Calculations on Zr3TiSe8 (Imm2, no. 44) with DFT-PBEsol yield a configurational energy (Cmmm ordering taken as zero) of 1.494 meV per atom.
Calculations on Ba3CaTe2Se2 (Pm, no. 6) with DFT-HSE06 yield a configurational energy (Cmmm ordering taken as zero) of -37.84 meV per atom.
Calculations on NiRuAl3 (I4mm, no. 107) with vdW-DF (remark: doubtful: it includes the strain energy of another functional's geometry) yield a configurational energy (Cmmm ordering taken as zero) of -41.62 meV per atom.
Calculations on Sc4CSeS2 (P-1) with BEEF-vdW (remark: doubtful: it includes the strain energy of another functional's geometry) yield a configurational energy (Cmmm ordering taken as zero) of 29.92 meV per atom.